Computed values

- PtCu2 (P-3m1): DFT-PBE density of states within about 0.2 eV of the Fermi level 0.371 states/eV per atom, mean Fermi velocity 8.055 10⁵ m/s
- Al2CoIr (P4/mmm), uniaxial [110] strain of +1%: DFT-PBE density of states within about 0.2 eV of the Fermi level 0.244 states/eV per atom, mean Fermi velocity 5.097 10⁵ m/s, spin polarisation near the Fermi level 31.66 %, largest spin moment on one atom 0.386 μB